Compound	Space group	Case	Method	Remark	Result
the gas-phase dissociative electron attachment e⁻ + TiCl2(OEt) → TiCl(OEt) + Cl⁻	-	-	r²SCAN-D4//ωB97X-D3(BJ)	not checked against measurements	thermodynamic threshold energy at 0 K 1.32 eV
amorphous InGaZnO4	-	O atom (bonded to 2 In, 1 Ga and 1 Zn; 3.65 Å from the defect) at an O vacancy (charge +2; the missing O was bonded to 3 In and 1 Ga; nearest metals Ga at 2.1 Å, In at 2.3 Å, In at 2.4 Å, In at 2.5 Å and Zn at 3.1 Å)	LAK on r²SCAN geometries	such values missed their lab check; a learned potential made the glass; includes a lasting rearrangement of the glass	¹⁷O quadrupolar coupling constant C_Q -3.11 MHz
Si(001)-(2×1):H surface with SB steps of the rebonded type, bare only at the reaction site	-	reaction GeH4(g) → GeH3* + H* (dissociative adsorption) at the two atoms of the upper terrace's last dimer (bare Si and bare Si), in-plane supercell area 4.73 nm²	RPBE//r²SCAN+rVV10	not checked against measurements	adsorption energy prior to reaction, negative for binding 0.06 eV; reaction energy relative to the separated reactants -1.91 eV
amorphous SiO2 with a surface OH density of 4.1 nm⁻²	-	band of the umbrella of CH3 bonded to N (mixed with the antisymmetric deformation of CH3 bonded to N; 4 modes per cell) at the reacting site before the step O-H* + O-Hf(C5H5)(NMe2)2* → (O)2Hf(C5H5)(NMe2)* + HNMe2 (earlier: HfCp(NMe2)3 binds at O-H and loses NMe2 as HNMe2), 1.5 nm² per periodic cell	r²SCAN+rVV10	such values missed their lab check in r2SCAN+rVV10; one small patch, and a learned potential made the glass	intensity-weighted ⟨ν̃_harm⟩ 1444 cm-1; harmonic frequency ω of the deuterated analog (D for H) 1075 cm-1
CF4* → CF3* + F* on Ru(0001)	-	-	rev-vdW-DF2	-	length of the breaking F-C bond in the transition state 2.12 Å; modulus of the imaginary harmonic frequency of the transition structure on a rigid slab 207 cm-1; net charge on the adsorbate at the saddle point (Bader partitioning) -0.47 e; E_ZPE(TS) − E_ZPE(IS) -0.10 eV
a free-standing (011) film of 8 cation layers cut from monoclinic (P21/c) Hf0.5Zr0.5O2	-	Hf and Zr in alternate planes, with 3 H2O taken up on each face per 38 Å² cell	r²SCAN+rVV10	not checked against measurements; sensitive to the arrangement of H	absolute electrostatic potential energy difference between the vacuum regions on either side of the slab 0.05 eV; ionisation potential shift relative to the clean slab (measured from the bulk valence band maximum, averaged over the two faces) -0.37 eV
bond cleavage in isolated MnCl(CO)4⁻ giving MnCl(CO)3⁻ + CO	-	-	ωB97M-V//ωB97X-D3(BJ)	not checked against measurements; the double hybrid and the other functionals disagree	dissociation energy at 0 K 1.09 eV
SiCl4 surface species on tetragonal MoSi2(110) with Mo and Si in the outermost layer	-	-	RPBE//rev-vdW-DF2	the same calculation in rev-vdW-DF2 missed its lab check	binding energy to the surface (negative if bound) -0.37 eV; formation energy relative to HCl(g), SiH4(g) and H2(g) -3.12 eV
single gas-phase pair of neutral Mn and Ru atoms	-	state: lowest found, energy reference: free atoms	scalar-relativistic r²SCAN	not checked against measurements	interaction energy ΔE_int at 1.2 Å 33.37 eV; interaction energy ΔE_int at 1.3 Å 18.29 eV; interaction energy ΔE_int at 1.4 Å 9.524 eV; interaction energy ΔE_int at 1.5 Å 4.535 eV; interaction energy ΔE_int at 1.6 Å 1.701 eV; interaction energy ΔE_int at 1.8 Å -0.531 eV
bare Cu(111)	-	reaction Ru(tmm)(CO)3 → Ru(tmm)(CO)2* + CO* (Ru(tmm)(CO)3 = tricarbonyl(trimethylenemethane)ruthenium) at a full inhibitor layer of hexafluoroacetylacetone (enol) (bound by Hhfac → C5HO2F6* + ½ H2; 2.7 per nm²), less one molecule per cell,, 1.48 nm² cell, gas at 10 Pa	transition-state theory on optB88-vdW//r²SCAN+rVV10	not checked against measurements; the inhibitors move aside, over an unknown barrier; with estimated vibrations	activation energy for reaction out of the adsorbed state from the Arrhenius equation at 250 °C 0.49 eV; log10 of the forward rate constant from the adsorbed state (s⁻¹) at 250 °C 8.4; log10(k_−1/s⁻¹) for the reverse step at 250 °C 5.7; log10 of the forward turnover frequency in s⁻¹ at 250 °C, neglecting the reverse reaction 2.2
single Mo atom on S-deficient freestanding monolayer 1T-SnS2, one S atom removed from the top surface	-	-	r²SCAN+rVV10	this method missed its lab check; may not be converged	E_sheet + E_free atom − E_sheet+atom at the most stable site 5.80 eV; formation energy at the most stable site, referenced to bulk Mo 0.19 eV; energy of the most strongly bound site measured from the adatom state on the pristine sheet -2.05 eV
Ca adatom on free-standing 1H-MoS2 monolayer with a Mo monovacancy	-	where the adatom comes to rest	r²SCAN+rVV10	-	net Bader charge of Ca 1.51 e; Ca magnetic moment (Hirshfeld) 0.00 μB; total spin moment of the cell 0 μB; shortest Ca–S interatomic distance 2.56 Å
amorphous Ga-Zn mixed oxide with a molar Ga-to-Zn ratio of 1:1	-	O atom (bonded to 1 Ga and 3 Zn; 3.51 Å from the defect) at an O vacancy holding one H (charge -1; as H on metal; the missing O was bonded to 2 Ga and 1 Zn; nearest metals Ga at 1.9 Å, Zn at 1.9 Å, Ga at 2.4 Å, Zn at 3.2 Å and Ga at 3.3 Å)	DFT-r2SCAN	not checked against measurements; a learned potential made the glass; metals trap two of the electrons, and in HSE06 such forms are almost never as stable as charge +1; without the cell's charged background, about 0.2 eV higher per unit of positive charge; with the core hole its sign may differ	O 1s binding energy shift without final-state effects, relative to the O average in the defect-free film -0.21 eV; defect-induced initial-state shift in the O 1s binding energy of the same atom -0.41 eV
single gas-phase pair of neutral Ni and Mo atoms	-	energies in the center-of-mass system, classical scattering by the repulsive branch of the lowest state identified	scalar-relativistic CCSD(T)	not checked against measurements; less sure, as one determinant describes the pair poorly	transport cross-section σtr at E = 100 eV 3.71 Å²; transport cross-section σtr at E = 300 eV 2.38 Å²
non-crystalline In–Ga–Zn oxide with [In]:[Ga]:[Zn] = 4:2:3	-	O atom (bonded to 2 In, 1 Ga and 1 Zn at 1.83 to 2.33 Å), quenched sample no. 3, free of defects	HSE06 on r²SCAN geometries	such values missed their lab check; a learned potential made the glass	¹⁷O quadrupolar coupling constant C_Q -3.94 MHz
electron-induced cleavage of a free W(OH)3 molecule into neutral W(OH)2, the OH⁺ fragment ion and 2 outgoing electrons	-	-	CCSD(T)//ωB97X-D3(BJ)	not checked against measurements; a ground state's spin is unsure	thermodynamic threshold energy at 0 K 17.12 eV
N replacing O, with added F, close to the interface of the a-SiO2/a-InGaZnO4 heterostructure, model no. 2	-	1.5 Å into the a-InGaZnO4 from interface 1	DFT-HSE06	one site in one model; includes a wider rearrangement of the stack; not checked against measurements	defect passivation energy, F2 molecule reference, mid-gap Fermi level of amorphous InGaZnO4 (negative = energy released) -2.69 eV; energy change on passivation from HF, evolving 1/2 H2, with the Fermi level at midgap of amorphous InGaZnO4 (exothermic < 0) 0.22 eV
elementary step RuCl2(CO)2* → RuCl(CO)2* + Cl* on the Ru/Si-terminated (110) surface of RuSi in the CsCl structure type	-	-	rev-vdW-DF2	the saddle has no imaginary mode on a rigid slab	length of the breaking Ru-Cl bond in the transition state 4.84 Å; net charge on the adsorbate at the saddle point (Bader partitioning) -1.43 e; E_ZPE(TS) − E_ZPE(IS) -0.02 eV
aqueous conversion of [Co(H2PO2)(H2O)5]⁺ (octahedral, quartet, ligand bound by 1 O) to [Co(H2PO2)(H2O)4]⁺ (trigonal bipyramidal, quartet, ligand bound by 1 O)	-	balanced by liquid water; ligand, in any protonation state: hypophosphite	LC-ωPBE-D3(BJ)/SMD//B3LYP-D4 with no outer waters	not checked against measurements	standard Gibbs free energy change at 25 °C 16.3 kJ/mol
thermal ALD of Al3Ti on Al-terminated Al3Ti(110) from Ti(CH3)2Cp2, then Al(CH3)2Cl, then H2	-	doses: 10 Pa for 2 s then 100 Pa for 10 s then 100 Pa for 10 s, with 5 s purges	a mean-field microkinetic model on optB88-vdW//rev-vdW-DF2 (worse than guessing on published processes)	this model missed its lab check; the model has no sink for the precursor's carbon, so any that stays limits growth; saturation is unsure, as dense layers rebuild the surface; no growth of Al3Ti, with solid TiC favoured; that may be false, as this functional puts deposition too far uphill; not yet steady	net Al GPC at 200 °C -0.017 atoms/nm²; net Ti GPC at 200 °C -0.0056 atoms/nm²
GaN(0001), with OH on three in four of the top Ga atoms and H2O on the rest	-	reaction O-H* + Hf(NMe2)4 → O-Hf(NMe2)3* + HNMe2 (first ligand exchange), in-plane supercell area 1.05 nm²	RPBE//r²SCAN+rVV10	not checked against measurements; includes a rearrangement after desorption; other bonds change too; the polar slab has an unscreened field	energy needed to release the adsorbed product into the gas phase -1.54 eV
aqueous-phase [Ta(O2)2(OH)(H2O)3]	-	dodecahedral, singlet, ligand bound by 4 O; ligand, in any protonation state: peroxide	B3LYP-D4/C-PCM with 12 explicit outer waters	-	avg. d(Ta–O_ligand) 2.010 Å; mean Ta–O(hydroxo) distance 2.032 Å; average Ta–O distance to the coordinated water molecules 2.206 Å; number of hydrogen bonds donated to outer-sphere water molecules 6; no. of H-bonds accepted from outer H₂O 5
reaction hfac* + HI* → Hhfac* + I* on Rh(111)	-	Hhfac: hexafluoroacetylacetone (enol), hfac: hexafluoroacetylacetonate	r²SCAN+rVV10//rev-vdW-DF2	the same calculation in rev-vdW-DF2 missed its lab check; a lower minimum lies just before the saddle; the slab's lower magnetic state isn't used; the top lies below the separated reactants or products	activation energy relative to the separately adsorbed reactants -0.15 eV
CH3N(CH2)CH2CN(CH3)CH3 on Co(0001)	-	-	rev-vdW-DF2	-	d(C_ads–Co_surf), shortest 1.93 Å; d(N_ads–Co_surf), shortest 2.01 Å; longest C-N bond length in the adsorbate 1.49 Å; carbon–carbon bond length in the adsorbate 1.52 Å
Al(CH2CHCH2)(N(CH3)2)* → Al(CH2CHCH2)* + N(CH3)2* on Al/Ir-terminated IrAl(110)	-	-	harmonic transition-state theory on rev-vdW-DF2	this method missed its lab check on barriers	200 °C forward rate constant, log10(k/s⁻¹) 2.6; 300 °C forward rate constant, log10(k/s⁻¹) 4.6; 400 °C forward rate constant, log10(k/s⁻¹) 6.0; log10 of the reverse rate coefficient in s⁻¹ per surface site at 300 °C, for unit coverages of the reacting species 10.5
SF4 on the hydroxylated (0001) face of alpha-phase Al2O3 bearing 15.3 bridging OH nm⁻²	-	associative (non-dissociative) adsorption at 0.73 nm⁻²	r²SCAN+rVV10	-	length of the shortest adsorbate-to-surface S-O bond 2.41 Å; min. d(H···F), H-bond with surface O-H as the donor 1.93 Å; maximum adsorption-induced S–F bond length change 0.069 Å
Ta	Im-3m	H-N pair (interstitial H and interstitial N), 108-site supercell	PBEsol on rescaled r²SCAN geometries	not checked against measurements	binding energy Eb in the most energetically favorable arrangement identified (positive values indicate attraction) 0.064 eV
bilayer of WSSe (S-W-Se from the bottom) on MoSe2 in AbA AcA stacking	-	registry given bottom first, anions in caps, strained to a shared lattice constant a	HSE06-D3(BJ) on r²SCAN+rVV10 geometries	not checked against measurements	electrostatic potential offset between vacuum plateaus (top minus bottom) 724.4 mV
free-standing 2H-WSe2 monolayer with Sn at the Se site	-	-	r²SCAN+rVV10	a lower bound, as the guest's own compounds aren't counted; not checked against measurements	E^f[D^0] at the W-rich limit, with α-Sn as the Sn reservoir 2.34 eV; E^f[D^0] at the Se-rich limit, with α-Sn as the Sn reservoir 3.15 eV
free-standing SnO monolayer with Ag at the Sn site	-	-	DFT-HSE06	-	charge state with the lowest formation energy at midgap EF -1 e; highest stable charge state 1 e; lower limit of the stable charge-state range -1 e
amorphous HfO2 surface with an F coverage of 6.7 nm⁻²	-	etch step *HfF4 + *O + HF(g) + HF(g) → *HfF4-F + *O-H + HF(g) (HF splitting its H-F bond over HfF4 and O, with a second HF as the proton's relay), initial Hf site coordination: 3 O at 1.96/2.03/2.03 Å + 4 F at 2.16/2.18/2.25/2.43 Å, A_cell = 1.19 nm²	r²SCAN+rVV10	one patch of a glass that a learned potential made; one site of one small amorphous model; the saddle covers only a later part of the step; the saddle may be that of another motion; the surface is metastable, as it has a lower form	interatomic Hf-F distance in the activated complex (bond made by the reaction) 1.91 Å; interatomic F-H distance in the activated complex (bond made by the reaction) 0.93 Å; interatomic O-H distance in the activated complex (bond made by the reaction) 0.97 Å; F-H interatomic distance at the saddle point, shorter of two bonds the reaction breaks 2.46 Å; F-H distance at the transition state, a bond that the reaction breaks, longer of two 4.30 Å; lower bound on ν‡, the imaginary frequency at the saddle point 157 cm-1
SiCl4 on the clean Ti-terminated TiN(111) surface	-	coverage 1.08 per nm², reacted: split into SiCl (on Ti) and 3 × Cl (on Ti), 3 Si-Cl bonds opened	rev-vdW-DF2	the same calculation in r2SCAN+rVV10 missed its lab check; other products may be lower	reactive adsorption energy from the gas (negative if exothermic) -8.37 eV